Q: What does r2SCAN give for a substitutional Au impurity at the Pt site (Au_{Pt}) (6-fold site) in cubic PuPt₅ in F4̄3m (1/20 substitution) (remark: not the ground state)?
A: The ΔE_sub is -0.6 eV.

Task: estimate the HSE06 result for a substitutional Ga impurity at the Ge site (Ga_{Ge}) in orthorhombic TiGeO₄ in P2₁2₁2 (1/8 substitution) (remark: doubtful: it includes the strain energy of another functional's geometry).
Answer: ΔE_sub 2.2 eV

Q: What does r2SCAN give for Br substituting for O in IrO2 in Pa-3 (1 in 16) (remark: doubtful)?
A: The ΔE_sub is 5.0 eV.

Task: estimate the SevenNet-l3i5 (machine-learned potential) result for a substitutional In impurity at the Si site (In_{Si}) (site 1 of 6) in triclinic SnSi₆C₄Ge₃ in P1 (1/18 substitution).
Answer: ΔE_sub 0.1 eV

Q: What does rev-vdW-DF2 give for a substitutional Al impurity at the Ga site (Al_{Ga}) in monoclinic In₂GaP₃ in P2₁ (1/4 substitution) (remark: doubtful: it includes the strain energy of another functional's geometry)?
A: The ΔE_sub is -0.6 eV.

Q: What does SevenNet-0 (machine-learned potential) give for a substitutional As impurity at the Ag site (As_{Ag}) in L12 Pt₃Ag in Pm3̄m (1/8 substitution)?
A: The ΔE_sub is -0.7 eV.

Task: estimate the r2SCAN result for a substitutional Hf impurity at the vanadium site (Hf_{V}) in cubic Nb₂VMo in F4̄3m (1/8 substitution).
Answer: ΔE_sub 0.4 eV

Q: What does HSE06 give for a substitutional Zr impurity at the Hf site (Zr_{Hf}) in tetragonal HfTa₂N in P4/nmm (1/8 substitution)?
A: The ΔE_sub is -0.2 eV.

Q: What does r2SCAN give for a substitutional Ga impurity at the Fe site (Ga_{Fe}) in Heusler FeCo₂Ge (1/8 substitution)?
A: The ΔE_sub is 0.5 eV.

Task: estimate the HSE06 result for a substitutional Pb impurity at the Sn site (Pb_{Sn}) in tetragonal Ta₃Sn in P4/mmm (1/8 substitution).
Answer: ΔE_sub 1.1 eV

Q: What does HSE06 give for a substitutional Ge atom (Ge_{Al}) (site 1 of 2) in cubic aluminum (Al) in P4₁32 (1/40 substitution) (remark: doubtful: it includes the strain energy of another functional's geometry)?
A: The ΔE_sub is 0.4 eV.

Q: What does PET-OMat-S (machine-learned potential) give for Fe substituting for Mg in MgSc3S in Pm-3m (1 in 8)?
A: The ΔE_sub is 1.3 eV.

Q: What does SCAN+rVV10 give for Hg substituting for B in BN in F-43m (1 in 27)?
A: The ΔE_sub is 15.2 eV.

Task: estimate the r2SCAN+D3(BJ)-ATM result for a substitutional Br impurity at the S site (Br_{S}) (site 6 of 7) in trigonal MgZn₇S₇Se in P3m1 (1/21 substitution).
Answer: ΔE_sub 2.4 eV

Task: estimate the r2SCAN result for a substitutional Zn impurity at the Al site (Zn_{Al}) in cubic LaYAl₂ in Fm3̄m (1/16 substitution).
Answer: ΔE_sub 0.1 eV

Task: estimate the r2SCAN result for a substitutional Ga impurity at the Sn site (Ga_{Sn}) (site 2 of 3) in orthorhombic MgLa₂Sn₈ in Cmmm (1/24 substitution).
Answer: ΔE_sub 0.1 eV

Task: estimate the r2SCAN result for Gd substituting for Th in ThRh4B4 in P42/nmc (1 in 4).
Answer: ΔE_sub 0.1 eV

Q: What does r2SCAN+D3(BJ) give for a substitutional vanadium impurity at the Nb site (site 1 of 2) in trigonal Hf₂ZrNb₂S₁₀ in P3m1 (1/6 substitution) (remark: doubtful: the cells may be in different spin or electronic states, so their differences needn't come from the stated change)?
A: The ΔE_sub is 0.1 eV.

Q: What does SevenNet-0 (machine-learned potential) give for a substitutional In impurity at the Sb site (In_{Sb}) (site 2 of 2) in rhombohedral GST124 (GeSb₂Te₄) in R3m (1/8 substitution) (remark: doubtful: it includes the strain energy of another functional's geometry)?
A: The ΔE_sub is -0.4 eV.

Q: What does SOGGA give for a substitutional Zr impurity at the Ca site (Zr_{Ca}) in tetragonal CaNbRh in P4/nmm (1/8 substitution)?
A: The ΔE_sub is 0.5 eV.

Task: estimate the PET-MAD-S 1.6 (machine-learned potential) result for a substitutional W impurity at the Ta site (W_{Ta}) in triclinic TaNb₅As₂P₄ in P1 (1/4 substitution).
Answer: ΔE_sub 1.3 eV

Task: estimate the PBEsol result for a substitutional Cu impurity at the Mg site (Cu_{Mg}) in cubic MgFe₂ in Fd3̄m (1/8 substitution).
Answer: ΔE_sub 0.6 eV

Q: What does MACE-MPA-0 (machine-learned potential) give for a substitutional Bi impurity at the Ge site (Bi_{Ge}) (site 2 of 3) in trigonal SnGeSe₂ in P3m1 (1/9 substitution)?
A: The ΔE_sub is -0.2 eV.

Task: estimate the PET-OMat-S (machine-learned potential) result for a substitutional Pb impurity at the Ca site (Pb_{Ca}) (4-fold site) in orthorhombic Ca₅Sn₃H in Fmmm (1/20 substitution).
Answer: ΔE_sub 0.8 eV